{"compound": "dissociation of adsorbed Ru(acac)2(CO)2 into Ru(acac)(CO)2* and acac* on ruthenium(10-15) bearing an Al precoverage of 5.9 nm⁻²", "system": "1.69 nm² cell, acac: acetylacetonate", "method": "rev-vdW-DF2", "remark": "this method missed its lab check on clean surfaces' barriers; the barrier may be too high, as the path starts above the reactants' lowest state; the clean surface was searched harder than the layer; an earlier saddle may be higher; the clean surface's value is doubtful; it binds differently on the clean surface", "transition-state destabilisation relative to the clean surface, both energies referenced to the gas (positive = less stable) [eV]": -0.70}
{"compound": "aqueous equilibrium [Ce(H2O)9]⁴⁺ + NO3⁻ ⇌ [Ce(NO3)(H2O)8]³⁺ + H2O", "system": "ligand, in any protonation state: nitrate", "method": "PBE0-D3(BJ)/SMD//B3LYP-D4 with no outer waters", "remark": "the same calculation in ωB97M-V/SMD missed its lab check; the method's mean absolute error on like measurements is 10.0 log units", "log stability constant (log₁₀ K) at 25 °C": 2.9}
{"compound": "the aqueous cleavage of the Si-C bond of SiF3-C(SiH3)3 (a cluster model of SiC or SiCO) by F⁻", "system": "3 further explicit waters, etchant at 1 mol/L, associative path", "method": "ωB97M-V/SMD//B3LYP-D4", "remark": "this method missed its lab check; no saddle was found, so a constrained structure stands in for it", "relative electronic energy of TS1 (Si–F bond forming, separated reactants = 0) [kJ mol⁻¹]": -22.0, "ΔE(TS3, Si–C cleavage) relative to isolated reactants [kJ mol⁻¹]": 6.2}
{"compound": "amorphous indium gallium oxide with an atomic In:Ga ratio of 1:2", "system": "O atom (bonded to 1 In and 2 Ga; 3.33 Å from the defect) at an O vacancy (charge 0; the missing O was bonded to 1 In and 3 Ga; nearest metals Ga at 1.6 Å, Ga at 1.7 Å, Ga at 2.3 Å, In at 2.7 Å and Ga at 3.2 Å)", "method": "r²SCAN", "remark": "not checked against measurements; a learned potential made the glass; with the core hole its sign may differ", "initial-state ΔBE(O 1s) vs. the O mean in the defect-free film [eV]": -0.17, "O 1s binding energy shift in the initial-state approximation, relative to the same atom without the defect [eV]": 0.03}
{"compound": "cyclo[CH(O)CH2CH2CHCHCH2CH2CH]* + O* → cyclo[CCH(O)CH2CH2CHCHCH2CH2]* + OH* on Ir(100)", "method": "r2SCAN+rVV10//rev-vdW-DF2", "remark": "not checked against measurements", "ΔEr (each adsorbed species calculated separately) [eV]": -1.07}
{"compound": "short-circuited Ni(001)/ZrO2(100)/Ni(001) capacitor with a tetragonal (P42/nmc) film", "system": "8 cation planes thick, clamped to the polar phase's lattice, pseudocubic indices, fourfold axis in the plane along the polar phase's long axis, fcc Ni strained to fit the film, abrupt single-domain model", "method": "LDA on r2SCAN+rVV10 geometries", "remark": "not checked against measurements", "out-of-plane electric field strength in the film [MV/cm]": 0.0}
{"compound": "cation-codoped polar orthorhombic ZrO2 containing Ge (6.25% of cation sites) and Sn (6.25% of cation sites)", "system": "stress-free, one quasi-random Zr28Ge2Sn2O64 cell, uniform polarization reversal with oxygen crossing the cation planes, through Pbcm", "method": "r2SCAN+rVV10", "remark": "not checked against measurements", "polarization reversal barrier [meV per formula unit]": 144.1, "energy difference between the reversed and initial states at fixed dopant positions [meV per formula unit]": 0.1, "spontaneous polarization Ps (half the switched charge along c) [μC/cm²]": 81.8}
{"compound": "Cu3Sn", "space_group": "Pmmn", "system": "D0a structure, axes b < c < a, in tension along [100], other stresses relaxed", "method": "RPBE", "tensile stress (true) at 11.2% extension [GPa]": 4.74, "tensile stress (true) at 12.5% extension [GPa]": 4.40}
{"compound": "Al2O3/GaN(0001)", "system": "O atom (bonded to 3 Al at 1.84 to 1.95 Å; 2.7 Å from the defect's centre; 3.2 Å into the amorphous Al2O3 from the interface at the Ga face (0001) of GaN) at an O vacancy (charge +2; 1.1 Å into the amorphous Al2O3 from the interface at the Ga face (0001) of GaN) in a stack", "method": "r2SCAN ΔSCF on HSE06 geometries", "remark": "atoms' shifts narrowly missed their lab check; one small model of the interface; the glass has partly ordered; includes a wider rearrangement of the stack", "ΔEB(O 1s) referenced to the average line position inside the a-Al2O3 layer without the defect [eV]": 0.18}
{"compound": "amorphous gallium zinc oxide (1:2 Ga:Zn) with one O replaced by Cl", "system": "at an O site originally bonded to Ga at 1.89 Å, Zn at 1.96 Å, Zn at 2.01 Å, Zn at 2.02 Å", "method": "r²SCAN", "remark": "a learned potential made the glass; not checked against measurements; one site in one model", "Fermi level, counted upwards from the conduction band minimum, at which the ion takes two electrons and parts into a neutral O vacancy and a distant ion (charge +1) [eV]": 0.55}
{"compound": "non-crystalline In–Ga–Zn oxide with [In]:[Ga]:[Zn] = 2:2:1", "system": "metal with a share of the trapped electrons at interstitial H (charge -1; with two electrons trapped on metals)", "method": "LAK on r2SCAN geometries", "remark": "such values missed their lab check, which had only other elements; a learned potential made the glass; some sites may ionize in a larger cell; some sites aren't minima in HSE06; some sites include a lasting rearrangement of the glass; most sites are probably less stable than at charge +1", "absolute value of C_Q(¹¹⁵In), averaged over 40 In-occupied sites [MHz]": 273, "¹¹⁵In quadrupole coupling e²qQ/h (C_Q), smallest magnitude among 40 sites occupied by In [MHz]": 106, "¹¹⁵In quadrupole coupling e²qQ/h (C_Q), largest magnitude among 40 sites occupied by In [MHz]": 481, "1σ dispersion in the magnitude of C_Q (e²qQ/h) for ¹¹⁵In over 40 indium sites [MHz]": 85, "mean absolute ¹¹⁵In NQCC (C_Q) for the 19 sites with 4 O in the first coordination shell [MHz]": 277}
{"compound": "gas-phase reaction CH3C(CH3)NCHCH2 → CH3C(CH3)N + CH2CH", "method": "r2SCAN+rVV10//PBE0-D3(BJ)", "remark": "not checked against measurements", "ΔHr(T = 298 K) [kJ mol⁻¹]": 343.9}
{"compound": "ZrSiO4", "space_group": "I41/amd", "system": "Ce on Zr's site", "method": "HSE", "nearest-neighbour distance dNN of Ce (neighbour: O), charge 0 [Å]": 2.22, "distance of the Ce atom from the lattice site, charge 0 [Å]": 0.00, "nearest-neighbour distance dNN of Ce (neighbour: O), charge -1 [Å]": 2.29, "distance of the Ce atom from the lattice site, charge -1 [Å]": 0.00}
{"compound": "Si3N4 (amorphous, 4.3 NH2 + 4.3 NH per nm²)", "system": "C atom (in a molecule with no bond to the surface; bonded to H, 2 C and Ru; one of 8 alike) of intact adsorbed Ru(EtCp)2, coverage 0.86 per nm²", "method": "r2SCAN on r2SCAN+rVV10 geometries", "remark": "one small patch, and a learned potential made the glass; the surface is metastable, as it has a lower form", "net Bader charge of the carbon atom in the ground state [e]": -0.23, "Bader charge on core-ionised C, counting the hole's positive charge [e]": -1.24, "increase in the adsorbate's Bader electron population with the core hole (an overestimate of the charge transfer)": 0.06, "CLS_max − CLS_min for C 1s over like atoms (initial state) [eV]": 0.19}
{"compound": "amorphous Ga-Zn oxide (Ga:Zn = 5:1)", "system": "Ga atom (bonded to 4 O and 1 H; to 4 O without the defect; 1.79 Å from the defect) at an O vacancy holding one H (charge -1; as H on metal; the missing O was bonded to 3 Ga; nearest metals Ga at 1.8 Å, Ga at 1.8 Å, Ga at 2.5 Å, Ga at 3.4 Å and Ga at 3.7 Å)", "method": "HSE06 on r2SCAN geometries", "remark": "such values missed their lab check; a learned potential made the glass; metals trap two of the electrons", "⁷¹Ga quadrupolar coupling constant C_Q [MHz]": 19.1}
{"compound": "aqueous reaction of the HF2⁻ ion with GeF3-NHGe(OH)3 (a model cluster for the oxidised surface of germanium nitride) that breaks the Ge–N bond", "system": "3 further explicit waters, etchant at 1 mol/L, associative path", "method": "ωB97M-V/C-PCM//B3LYP-D4", "remark": "this method missed its lab check; in ωB97M-V/SMD it lies below a neighboring minimum, so is no barrier from that side", "Gibbs energy ΔG at 25 °C of transition state 2 (3 hydrogen transfers) referenced to infinitely separated reactants [kJ mol⁻¹]": -26.5}
{"compound": "ordered Hf0.5Zr0.5O2", "space_group": "Pc, no. 7", "system": "pair made of N substituting for O and Sr substituting for Hf (N_O–Sr_Hf), polar orthorhombic phase, Hf and Zr in alternate (001) planes, charge +2, at a 3-fold site of O, C1 symmetry, atom: the defect's N, with 2 O, 1 Zr, 1 Sr and 1 Hf as neighbours", "method": "r²SCAN", "Einstein frequency along the stiffest axis (all other atoms fixed) [cm⁻¹]": 923, "single-atom vibrational frequency along the axis of intermediate stiffness with all other atoms frozen [cm⁻¹]": 806, "lowest vibrational wavenumber from the single-atom partial Hessian (all other atoms frozen) [cm⁻¹]": 358}
{"compound": "NbAs", "space_group": "I41md, no. 109", "system": "substrate-free layer, 0.68 nm thick, parallel to the (112) plane, 6 atomic layers, unlike faces with the top one Nb-terminated, with 3.2 F atoms/nm² adsorbed in an ordered layer on the top face", "method": "r²SCAN", "remark": "magnetic here, unlike the bulk, perhaps spuriously; functionals differ widely on its moments", "maximum atomic magnetic moment [μ_B]": 0.78, "lowest site magnetic moment (largest moment taken as positive) [μ_B]": -0.03, "net magnetic moment per 13-atom cell (sum of atomic moments) [μ_B]": 2.39}
{"compound": "clean (100) surface of germanium with p(2×2) ordering of buckled dimers", "system": "intact adsorbed NH3, coverage 0.78 per nm²", "method": "r2SCAN on r2SCAN+rVV10 geometries", "ΔE_vac (adsorbate-covered minus adsorbate-free surface) [eV]": -0.72}
{"compound": "rearranged amorphous Al2O3 with F", "system": "one impact of a neutral 25 eV H atom, incident along the normal, aimed at a point 0.1 Å from the highest Al atom, on a line that passes 0.84 Å from F 1.3 Å above the top and 0.10 Å from Al at the top, slab at 0 K, depths below the host's highest atom, negative above it", "method": "r2SCAN molecular dynamics", "remark": "one trajectory, not a mean; a learned potential made the glass", "kinetic energy of the impinging particle at a simulation time of 5.6 fs [eV]": 2.90, "kinetic energy of the impinging particle at a simulation time of 6.6 fs [eV]": 16.43, "kinetic energy of the impinging particle at a simulation time of 8.6 fs [eV]": 21.98, "kinetic energy of the impinging particle at a simulation time of 10.5 fs [eV]": 22.03, "kinetic energy of the impinging particle at a simulation time of 11.5 fs [eV]": 22.02, "kinetic energy of the impinging particle at a simulation time of 13.4 fs [eV]": 22.03}
{"compound": "rutile GeO2", "space_group": "P42/mnm", "system": "Y on Ge's site, charge +1, spin 1, about C2v symmetry, nucleus: O with 3 Ge at 1.88 to 1.92 Å, 2.59 Å from the atom with the most spin, mean of 4 alike", "method": "DD-PBE0 on HSE06 geometries", "¹⁷O A_iso [MHz]": -3.48, "anisotropic ¹⁷O hyperfine coupling constant b (A∥ = a + 2b) [MHz]": -3.71, "¹⁷O quadrupole coupling constant [MHz]": 7.71, "∫(ρ↑ − ρ↓) dV over the atom's Voronoi cell [electrons]": 0.039}
{"compound": "cristobalite-like GeSe2", "space_group": "I-42d, no. 122", "system": "Mn interstitial defect (Mn_i)", "method": "r2SCAN+rVV10 with HSE06 band edges", "remark": "a lower state may be missing; less sure for a partly filled d or f shell; a charge may not be stable", "charge-state transition level (3-/2-) referenced to the VBM [eV]": 2.31, "charge-state transition level (3-/2-) under the CBM [eV]": 0.06}
{"compound": "sphalerite ZnTe", "system": "As interstitial defect (As_i), in the growth that favours it most, with chemical potentials relative to the elements of 0 eV for As", "method": "r2SCAN+rVV10 with HSE06 band edges", "remark": "a lower state may be missing; not checked against measurements", "charge-state +2 formation energy (EF at the VB maximum) [eV]": 2.13, "charge-state +1 formation energy (EF at the VB maximum) [eV]": 2.08, "charge-state -1 formation energy (EF at the VB maximum) [eV]": 4.23}
{"compound": "cleavage of Si2Cl6* into SiCl2SiCl3* + Cl* on a NbSi2(10-12) slab terminated by Si and pre-covered by 3.9 CH3O per nm²", "system": "1.53 nm² cell", "method": "rev-vdW-DF2", "remark": "this method missed its lab check on clean surfaces' barriers; the layer rearranges into a higher form than its reference, and a lower one may exist; it binds differently on the clean surface", "transition-state destabilisation relative to the clean surface, both energies referenced to the gas (positive = less stable) [eV]": 0.04}
{"compound": "the reaction MoCp2Cl2* → MoCpCl2* + (Cp)* on Mo(110) precovered with 3.4 C2H5 per nm²", "system": "1.75 nm² cell", "method": "RPBE//rev-vdW-DF2", "remark": "any barrier to entering the layer is left out; only an estimate, as no saddle converged", "TS energy vs. gas-phase reactant [eV]": 0.57}
{"compound": "amorphous gallium zinc oxide with an atomic Ga:Zn ratio of 2:1", "system": "O atom (neighbours Ga at 1.85 Å (which has 4 O), Ga at 1.93 Å (3 O), Zn at 2.08 Å (4 O); 3.7 Å from the defect) at an O vacancy holding one H (charge -1; as H on metal; the missing O was bonded to 2 Ga and 1 Zn; nearest metals Ga at 1.8 Å, Ga at 1.9 Å, Ga at 3.1 Å, Ga at 3.1 Å and Zn at 3.3 Å)", "method": "LAK on r2SCAN geometries", "remark": "such values missed their lab check; a learned potential made the glass; metals trap two of the electrons; the sign means little, as η is near 1", "oxygen-17 quadrupolar coupling C_Q [MHz]": 5.34, "electric-field-gradient (EFG) asymmetry η": 0.98}
{"compound": "bare (001) face of tetragonal-phase SrTiO3, terminated by a SrO plane", "system": "etch step CF4(g) → CF3 (on 1 O and 1 Sr) + F (on 4 Sr and 1 Ti), with the surface's Ti-O, Sr-O and Sr-O parted (CF4 breaking its C-F bond), 1.21 nm² cell", "method": "rev-vdW-DF2//r2SCAN+rVV10", "remark": "not checked against measurements", "intrinsic activation energy (relative to the adsorbed reactant) [eV]": 1.44, "transition state energy with respect to the separated reactants [eV]": 1.23, "Eb,rev [eV]": 4.41, "largest cumulative energy rise between any state and a later one on the reaction pathway [eV]": 1.44}
{"compound": "Si3Ge (P-4m2) with P on 0.521% of the Si sites (1.9×10²⁰ cm⁻³)", "system": "ordered alloy, periodic array of neutral dopants, site beside 4 Si, at the undoped r2SCAN lattice, site symmetry -42m, no spin-orbit coupling", "method": "TASK on r2SCAN geometries", "remark": "not checked against measurements; another form is close in energy, and other methods may prefer it; the sampled k-points may miss some valleys", "EF − EC [eV]": 0.267}
{"compound": "single argon atom on a suspended single-layer 1H-WSe2 membrane with one selenium atom missing from its upper side", "method": "transition-state theory on rev-vdW-DF2 on r2SCAN+rVV10 geometries", "remark": "not checked against measurements; bonds of the sheet break open; new bonds form within the sheet; rough, by a factor of ten or more; no tunnelling", "log10 of the through-sheet barrier-crossing rate (s⁻¹ per pore, from the gas phase at 1 bar, 25 °C)": -140.9, "log10 of the through-sheet barrier-crossing rate (s⁻¹ per pore, from the gas phase at 1 bar, 400 °C)": -59.1}
{"compound": "a Si dangling bond (backed by two Si and one O) near the interface of SiO2 on Si(001)", "system": "1.2 Å into the Si from interface 1, total charge +1, reaction: Si-H + H in a bond of the channel → bare Si + H2", "method": "r2SCAN + transition-state theory with a kT/h prefactor", "remark": "one path at one site in one model; the same calculation in HSE06 missed its lab check", "log10(k_reverse [s⁻¹]) at 125 °C, incl. ZPE": 3.9, "log10(k_reverse [s⁻¹]) at 400 °C, incl. ZPE": 7.8}
{"compound": "AlH(CH3)Cl* → Al(CH3)Cl* + H*, Al/Cu-terminated η2-CuAl(001), axes b < c < a", "method": "r2SCAN+rVV10//rev-vdW-DF2", "remark": "this method puts whole depositions too far uphill", "ΔEr (each adsorbed species calculated separately) [eV]": 0.48}
{"compound": "In2O3 in the amorphous state", "system": "O atom (neighbours In at 2.09 Å (which has 6 O), In at 2.09 Å (6 O), In at 2.11 Å (5 O); 3.87 Å from the defect) at an O vacancy holding one H (charge -1; as H on metal; the missing O was bonded to 3 In; nearest metals In at 1.7 Å, In at 1.9 Å, In at 2.2 Å, In at 3.3 Å and In at 3.7 Å)", "method": "r2SCAN ΔSCF", "remark": "not checked against measurements; a learned potential made the glass; the structure isn't a minimum in HSE06; it may ionize in a larger cell; metals trap two of the electrons, and in HSE06 such forms are almost never as stable as charge +1; without the cell's charged background, about 0.2 eV higher per unit of positive charge", "O 1s XPS binding energy shift vs. the mean over O atoms in the defect-free film [eV]": -0.53}